| Compound | System | Method | Remark | E_ads (negative for stable adsorption) [eV] |
|---|---|---|---|---|
| SiH(NMe2)3 adsorbed on bare wurtzite ZnO(10-10) | molecularly adsorbed at 0.75 per nm² | ωB97M-V//r2SCAN+rVV10 | not checked against measurements; partly dissociated, with a bond stretched by over 18%; at best metastable, as a reacted form is lower in r2SCAN+rVV10 | -2.53 |
| ZrCp(NMe2)3 adsorbed on GaN(0001), with OH on three in four of the top Ga atoms and H2O on the rest | coverage 0.95 per nm², intact | RPBE-D3//r2SCAN+rVV10 | not checked against measurements; the slab has an unscreened polarization field; the surface is metastable, as it has a lower form | -0.77 |